Calculated properties

At the r2SCAN level, Y4N2Te2S [C2/m] shows a modulus of elasticity in shear of 36.2 GPa, a Young's modulus of elasticity of 92.1 GPa, a Poisson's ratio ν of 0.27, a density of 5.10 g/cm3, a bulk modulus of 64.7 GPa and an A^U of 1.4. According to r2SCAN, Sc3Ru2Ga [P4/mmm] has a bulk modulus B_0 of 124 GPa. At the r2SCAN+rVV10 level, CoCs2Pd2S4 [Fmmm] shows an average QTAIM atomic volume of Cs of 35.7 Å3, an average QTAIM atomic volume of Co of 13.3 Å3, an average QTAIM atomic volume of Pd of 19.2 Å3 and an average QTAIM atomic volume of S of 26.4 Å3. At the r2SCAN+rVV10 level, CdCl6HgRb2 [I4/m] shows an ab-plane hole mass of 0.65 mₑ and an effective hole mass along the crystallographic c axis of 5.3 mₑ. According to r2SCAN, Mg3Rh4Ta [Pmmm] has a perceptual lightness L* of 78, a colour parameter a* of 0.00, a CIELAB b* of 3 and a C* value in CIELAB color space of 3. At the r2SCAN level, Al3La2Si [Pmm2] shows a second-order elastic constant C44 of 59.2 GPa, a second-order elastic constant C55 of 63.0 GPa and a second-order elastic constant C66 of 60.0 GPa. According to r2SCAN, BaCu4S2Se [P4/mmm] has an effective mass of conduction electrons within the a–b plane of 0.24 mₑ. According to HSE06, LiSbF6 [R-3] has a calculated energy band gap of 7.76 eV. According to HSE06, ferrous niobate [P4_2/mnm] has a calculated direct gap E_g^dir of 1.85 eV. Experimentally, FeNb2O6 (columbite, Pbcn) has a band gap of 2.08 eV (Fe2+ to Nb5+ charge transfer). According to r2SCAN+rVV10, HgMgTe2 [Pmn2_1] has a modulus of elasticity in shear of 13.1 GPa, a Young's modulus of elasticity of 35.4 GPa, a Poisson's ratio ν of 0.35, a density of 5.86 g/cm3, a bulk modulus of 40.5 GPa and an A^U of 1.1. At the r2SCAN level, GaSnZr4 [P4/mcc] shows a C_abs/V of a small sphere in water (400–700 nm) of 16 μm²/μm³ and a C_abs/V of a small sphere in water (700–1350 nm) of 6.3 μm²/μm³. According to r2SCAN, InTi4S8 [R-3m] has a C_abs/V of a small sphere in water (400–700 nm) of 18 μm²/μm³ and a C_abs/V of a small sphere in water (700–1350 nm) of 7.7 μm²/μm³.